r²SCAN predicts that Zr4Pt in I4/mmm has a mean net atomic charge of Zr from Bader analysis of 0.52 e and a mean net atomic charge of Pt from Bader analysis of -1.88 e. r²SCAN predicts that BaTiSi2O7 in C2 has a mean net atomic charge of Ba from Bader analysis of 1.62 e, a mean net atomic charge of Ti from Bader analysis of 2.41 e, a mean net atomic charge of Si from Bader analysis of 3.31 e and a mean net atomic charge of O from Bader analysis of -1.52 e. r²SCAN gives TlHgO(PO4) in C2/c a mean net atomic charge of Tl from Bader analysis of 1.77 e, a mean net atomic charge of Hg from Bader analysis of 1.18 e, a mean net atomic charge of P from Bader analysis of 3.84 e and a mean net atomic charge of O from Bader analysis of -1.36 e. r²SCAN gives MgCu₄Ag in F4̄3m, #216 a mean net atomic charge of Mg from Bader analysis of 1.61 e, a mean net atomic charge of Cu from Bader analysis of -0.32 e and a mean net atomic charge of Ag from Bader analysis of -0.35 e.